{"formula": "MgZnO2", "sg": "Pmc21", "case": "Ni on Mg's site, an ordered alloy", "xc": "DD-RSH-CAM", "remark": "this charge state isn't settled", "shortest Ni–O separation, defect charge +4 [Å]": 1.85, "displacement of Ni from the lattice site in charge state +4 [Å]": 0.03, "shortest Ni–O separation, defect charge +2 [Å]": 1.85, "displacement of Ni from the lattice site in charge state +2 [Å]": 0.01, "shortest Ni–O separation, defect charge +1 [Å]": 1.85, "displacement of Ni from the lattice site in charge state +1 [Å]": 0.01}